DFT results

Calculations on an O atom (bonded to Ru, and to Ga and In of the surface) of intact adsorbed RuO4 on clean In0.5Ga0.5As(110) (surface coverage 0.69 nm⁻²) with PBEsol ΔSCF on r2SCAN+rVV10 geometries (remark: its lab check passed, but had no case like this; the alloy is an ordered stand-in; a bond of the surface opens; less sure, as electrons probably drifted into a level that the hole pulls down) yield an O 1s BE (vs. E_vac of the adsorbate-free surface, one-point calibration to experiment) of 535.33 eV.
Calculations on an O vacancy with added S near the interface of amorphous SiO2 on amorphous InGaZnO4 (0.7 Å into the amorphous InGaZnO4 from interface 2) with HISS (remark: one site in one model; a metastable level in HSE06; the glass itself may hold the carrier; the same calculation in HSE06 missed its lab check) yield an E_t − E_v (+2/+1), a-InGaZnO4 of 3.33 eV.
Calculations on an interstitial W in organosilicate glass (SiCOH) with CH2 making up a quarter of the inter-silicon bridges (q = +2, average of the lowest-energy sites of the cells) with DFT (r2SCAN) (remark: this method missed its lab check; the glass is a bond-switching model) yield a nearest-neighbor distance of W of 1.83 angstrom.
Calculations on CO2 adsorbed on Ni-terminated δ-Ni2Si(100) (axes b < a < c) precovered with 5.7 CO per nm² (1.05 nm² cell) with r2SCAN+rVV10//rev-vdW-DF2 (remark: the same calculation in rev-vdW-DF2 missed its lab check on clean surfaces) yield a ΔE_ads (negative for stable adsorption) of -0.31 eV.